Calculated properties

r²SCAN run on tetragonal YRu2Ge2 (I4/mmm) finished: total magnetic moment per atom = 0.00 Bohr magnetons per atom
HSE run on tetragonal BaZnPF (P4/nmm) finished: total magnetic moment per atom = 0.00 Bohr magnetons per atom
HSEsol run on In2GeTe4 (I-4) finished: total magnetic moment per atom = 0.00 Bohr magnetons per atom
r2SCAN+rVV10 run on MnSbSe4 (C2/m) (remark: the magnetic order is undecided) finished: total magnetic moment per atom = 0.00 Bohr magnetons per atom
r²SCAN run on Pt2AuIn4 (R-3m) finished: total magnetic moment per atom = 0.00 Bohr magnetons per atom
r2SCAN+rVV10 run on MgHf3N4 (I4/mmm) finished: total magnetic moment per atom = 0.00 Bohr magnetons per atom
PBE0 run on trigonal Ca3La2YAg3F18 (P3) finished: total magnetic moment per atom = 0.00 Bohr magnetons per atom
r2SCANh run on monoclinic Cu8In7GaSe8S8 (C2) finished: total magnetic moment per atom = 0.00 Bohr magnetons per atom
vdW-DF-cx run on B1 SrO finished: total magnetic moment per atom = 0.00 Bohr magnetons per atom
r²SCAN run on Ruddlesden-Popper Ba2PbO4 (I4/mmm) finished: total magnetic moment per atom = 0.00 Bohr magnetons per atom
r2SCAN+rVV10 run on tetragonal YbB4 (P4/mbm) (remark: the magnetic order is undecided) finished: total magnetic moment per atom = 0.00 Bohr magnetons per atom
r²SCAN run on HfCl (Fm-3m) finished: total magnetic moment per atom = 0.00 Bohr magnetons per atom
r2SCAN+D4 run on ScSbS3 (P21/m) finished: total magnetic moment per atom = 0.00 Bohr magnetons per atom
r²SCAN run on rhombohedral Ge2Se3 (R-3m) finished: total magnetic moment per atom = 0.00 Bohr magnetons per atom
r²SCAN run on tetragonal LiBSe2 (I-42d) finished: total magnetic moment per atom = 0.00 Bohr magnetons per atom
HSE06+D3 run on monoclinic Y11ScIn12S36 (Pm) finished: total magnetic moment per atom = 0.00 Bohr magnetons per atom
r2SCAN+rVV10 run on ThTiO4 (I41/a) finished: total magnetic moment per atom = 0.00 Bohr magnetons per atom
r²SCAN run on NiGeTeO6 (P42nm) finished: total magnetic moment per atom = 0.00 Bohr magnetons per atom
r²SCAN run on hexagonal YPtAs (P63/mmc) finished: total magnetic moment per atom = 0.00 Bohr magnetons per atom
r²SCAN run on Ba3PdCd3 (C2/m) finished: total magnetic moment per atom = 0.00 Bohr magnetons per atom
r²SCAN run on L12 MgAg3 finished: total magnetic moment per atom = 0.00 Bohr magnetons per atom
r²SCAN run on Ir2Ge3 (R-3c) finished: total magnetic moment per atom = 0.00 Bohr magnetons per atom
r²SCAN run on tetragonal ScNbGe (I4/mmm) finished: total magnetic moment per atom = 0.00 Bohr magnetons per atom
r2SCAN+rVV10 run on hexagonal Y4InN3 (P63/mmc) finished: total magnetic moment per atom = 0.00 Bohr magnetons per atom